r2SCAN predicts that hexagonal SiC (4H, P6₃mc) with 3.0×10²¹ Mn atoms/cm³ occupying 6.25% of the C positions (dopants neutral and periodically repeated, site with 4 Si nearest neighbours (hexagonal), cell held at the undoped r2SCAN lattice, Wyckoff site symmetry m, SOC off) (remark: not checked against measurements; another form is close in energy, and other methods may prefer it) has a theoretical mean energy of the third-lowest minority-spin impurity band in the gap (above the valence band edge) of 1.11 eV, a theoretical bottom of the third-lowest minority-spin impurity band in the gap (above the valence band edge) of 0.83 eV, a theoretical top of the third-lowest minority-spin impurity band in the gap (above the valence band edge) of 1.34 eV, a filling of the third-lowest minority-spin impurity band in the gap of 100 %, a share on Mn of the third-lowest minority-spin impurity band in the gap of 64 % and a share on Mn's neighbors of the third-lowest minority-spin impurity band in the gap of 16 %. PBEsol predicts that chemical (antisite) disorder in Al3Cu2 (P-3m1) (S_LRO = 0.75, versus 1 for the ordered crystal and 0 for random site occupancy) (remark: a cell changed shape, which a film might not allow) has an electronic density of states at the Fermi energy, N(EF) of 0.30 states/(eV atom) and an excess energy per atom over the defect-free crystal of 0.069 eV atom⁻¹. r2SCAN gives wurtzite GaN with Mg on 16.7% of the cation sites and Hf on 16.7% of the cation sites ((0001) film at 0% biaxial strain, one quasi-random Ga32Mg8Hf8N48 cell, uniform polarization reversal through the layered hexagonal structure) (remark: the same calculation in r2SCAN+rVV10 missed its lab check; real films switch at far lower fields) an intrinsic coercive field for forward switching, from the steepest slope of the energy path of 27.7 MV/cm and an intrinsic coercive field for backward switching, from the steepest slope of the energy path of 28.0 MV/cm. r2SCAN+rVV10 predicts that a Co atom (in C6H5CoO; bonded to 6 C, and to 2 Pd of the surface) of the adsorbed product of the step CoCp(CO)2 → Co(C5H5)(CO)* + CO* on bare Pd(111) (coverage 0.95 per nm²) (remark: may be in another magnetic state; the product may have lower forms) has a length of the shortest cobalt–carbon bond of 1.82 angstrom, a longest Co–C bond of 2.12 angstrom, a shortest Co(adsorbate)–Pd(surface) bond length of 2.50 angstrom, a d_max(Co–Pd) to the surface of 2.56 angstrom and a height above the topmost non-hydrogen atom of the adsorbate-free surface of 2.0 angstrom. HISS gives a Ge_Ti center in anatase TiO2 (I4_1/amd) (total magnetic moment 1 μB for q = +1 and 0 μB for q = 0) (remark: the host also self-traps holes; from an extrapolated curve; such barriers missed their lab check, and real ones can be far lower) a classical activation energy for hole capture at charge 0, from the CC diagram of 0.02 eV and a Marcus barrier height for hole trapping at the defect with charge 0 of 0.03 eV. HSE06 on r2SCAN+rVV10 geometries gives Hf0.25Zr0.75O2 + 6.25 at.% Ca (cation basis), orthorhombic Pbca, antipolar, with 3.12% of O sites empty to balance the dopant charge (cell and ions relaxed to zero stress, single Zr23Hf7Ca2O62 SQS cell) (remark: not checked against measurements) an energy relative to the polar orthorhombic Pca2_1 phase of -10.9 meV per formula unit. r2SCAN predicts that a Sn_P center in MoP (P-6m2) (rich limits from the elemental reference phases or the onset of spontaneous vacancy formation, neglecting secondary compound phases) (remark: not checked against measurements) has a dissolution energy of Sn from bulk Sn (Mo-rich) of 1.74 eV and a dissolution energy of Sn from bulk Sn (P-rich) of 3.15 eV. B3LYP-D4/C-PCM gives the Si(SiH3)2F-H + CH3COOOH + HF reaction in water oxidizing the Si-H bond (silicon cluster model) (1 mol dm⁻³ preassociated etchant, 3 further water molecules treated explicitly, oxidation in more than one elementary step) (remark: this method missed its lab check) a ΔG at 25 °C from the lower to the upper of the two points defining the ωB97M-V barrier of 79.4 kJ mol⁻¹. r2SCAN gives a Si vacancy near the interface of SiO2 on Si(111) (8.0 Å into the Si from interface 1, at a site bonded to 4 Si) (remark: one site in one model; a nearby site is lower; a lower state of another sort isn't counted; the same calculation in HSE06 missed its lab check) an effective correlation energy U_eff at charge state 0 of 0.74 eV, an effective correlation energy U_eff at charge state -1 of 0.01 eV and an effective correlation energy U_eff at charge state -2 of 0.88 eV. LAK with a full core hole on r2SCAN geometries predicts that an O atom (of a hydroxyl; neighbours In at 2.14 Å (which has 5 O), In at 2.17 Å (6 O); H at 0.966 Å; 0.97 Å from the defect) at interstitial H (charge +1; as a hydroxyl; nearest metals In at 2.8 Å, Zn at 2.8 Å, In at 2.9 Å, Ga at 3.4 Å and In at 3.7 Å) in amorphous In-Ga-Zn-O (In:Ga:Zn = 10:1:1) (1 eV line broadening, absolute energy scale set by the measured peak of ZnO) (remark: not checked against measurements; a learned potential made the glass; includes a lasting rearrangement of the glass) has an oxygen K-edge photoabsorption cross section at peak 1 of 4 of 1.09 Mb, a maximum cross-section σ_max of O K-edge absorption peak 2 of 4 of 1.17 Mb, an O K-edge XANES intensity at the top of peak 3 of 4 (as a cross section) of 0.69 Mb and a σ_abs at the 4th of 4 O K-edge maxima of 0.36 Mb. HSE06 on r2SCAN geometries predicts that Sb_As substitutional defect in the As core of a 60° full dislocation in GaAs (F-43m) (Burgers vector 1/2⟨110⟩, line along ⟨110⟩, glide plane (111), core structure: glide set, with a 5/7 ring and a single period, one defect per 16.0 Å of line) (remark: the same calculation in r2SCAN missed its lab check in Si) has a segregation energy to the dislocation for charge state 0, sign chosen so that positive means attraction of 0.38 eV. DD-RSH-CAM predicts that a C_F center in CaF2 (Fm-3m) has a shortest C–F bond length, q = +5 of 1.29 angstrom, a magnitude of the C displacement from its lattice site for defect charge +5 of 1.89 angstrom, a shortest C–F bond length, q = +3 of 1.38 angstrom, a magnitude of the C displacement from its lattice site for defect charge +3 of 0.43 angstrom, a shortest C–F bond length, q = +2 of 1.39 angstrom and a magnitude of the C displacement from its lattice site for defect charge +2 of 0.34 angstrom. ωB97M-V//ωB97X-D3(BJ) predicts that the gas-phase dissociation AlMe2(hmds)⁻ → AlMe(hmds)⁻ + CH3 (hmds: bis(trimethylsilyl)amido) (remark: not checked against measurements; the ion is at best metastable) has a fragmentation energy at 0 K of 2.31 eV. HSE06 gives a P_N-Va_Ga pair in α-GaN (total magnetic moment 1 μB for q = -2 and 0 μB for q = -3) (remark: the same atoms are lower as another defect) a (−2/−3) charge transition level above the VBM of 2.87 eV and a (−2/−3) charge transition level below the CBM of 0.34 eV. PBE0-D3(BJ) on r2SCAN+rVV10 geometries gives the reaction Zr-O + HBr → Zr-Br + H-O of one molecule with one Zr-O bond in ZrO2 with an amorphous structure (single typical site: bond length 2.05 Å, Zr under attack with 7 O neighbors, departing O with 3 Zr neighbors and angles to the bond of 98° and 140°) (remark: the same calculation in r2SCAN+rVV10 missed its lab check on reaction energies; a learned potential made the glass; other bonds change too; the search is unsure in glasses with a metal; the molecule falls apart with no barrier; the attacked bond doesn't fully break; includes a lasting rearrangement of the glass) a net reaction energy E_rxn (reference: molecule in vacuum and empty glass matrix, negative values favorable) of 1.62 eV. r2SCAN+rVV10 gives a surface Mo atom (bonded to 10 Mo, and to O and C of the adsorbate; level with the adsorbate-free surface's top heavy atom; one of 4 alike) beside intact adsorbed dicobalt hexacarbonyl tert-butylacetylene on adsorbate-free Mo (110) facet (0.65 nm⁻² coverage) (remark: partly dissociated, with a bond stretched by over 18%) a smallest bond length d(Mo–Mo) of 2.65 angstrom, a maximum bond distance r_max(Mo–Mo) of 3.16 angstrom, a bond length between surface Mo and adsorbate O of 2.17 angstrom and a bond length between surface Mo and adsorbate C of 2.26 angstrom.